Calculated properties

Crystal, Space group, Case, Functional, DFT-r2SCAN HCOO adsorption energy [eV]
NiPSe, Pbca, (001) surface, r2SCAN, -0.51